According to LDA on r2SCAN+rVV10 geometries, a free-standing (101) film of 5 cation layers cut from tetragonal (P42/nmc) Hf0.5Zr0.5O2 (indexed on a 3.6 × 3.6 × 5.2 Å cell, Hf and Zr in alternate planes, with 2 × (O replaced by NH) on each face per 45 Å² cell) (remark: not checked against measurements; the bare film is only metastable) has an energy change from the bare film (per O replaced by NH, taking up NH3 and giving off H2O, negative if favorable) of 0.934 eV.